DFT results

## ML GeS/CoSi2(111)
r2SCAN+rVV10 with HSE06 band edges results
remark: the sheet didn't stay whole; this method failed a lab check: a barrier's change between two contacts, against spectra
electron injection barrier: 1.06 eV
hole injection barrier: 1.34 eV